Calculated properties

Formula & Symmetry & Case & Theory & Remark & Result \\
\hline
initially bare Cu(110), after adsorbing 1.4 Br per nm² & - & 0.72 nm² cell & RPBE//r2SCAN+rVV10 & r2SCAN+rVV10 missed its lab check on level shifts & E$_{vac}$ − E$_{F}$ 4.72 eV; work function change upon surface modification 0.42 eV \\
RhAl & Pm$\bar{3}$m, #221 & freestanding 1.04 nm (100) film, 7 atomic layers, symmetric Al termination & r2SCAN & this method missed its lab check on elements' work functions; the relaxation wasn't fully converged; magnetic here, unlike the bulk, perhaps spuriously & electron work function 3.97 eV \\